First-principles data

Crystal; Theory; Reaction enthalpy ΔHr (298 K) [kJ mol⁻¹]
formation of Sn(SiH2Cl)Cl3 from SnCl4 and SiH2 via gas-phase insertion; PBE0-D3(BJ)//ωB97X-D3(BJ); -293.3